Simulation summary

Within PBEsol, K2TaNbO6 [#123] (+1% (110) biaxial strain) is found to have a theoretical band gap of 1.53 eV. Measurements on unstrained KTa0.5Nb0.5O3 (alloy) find a band gap of 3.6 eV.